Simulation summary

Within r2SCAN+rVV10, Mg2RuBr6 (space group R-3) is found to have a crystallographic density Dx of 4.60 g/cm3, a ΔE vs. competing phases of 42 meV atom⁻¹ and a cohesive energy Ec of 3.34 eV per atom.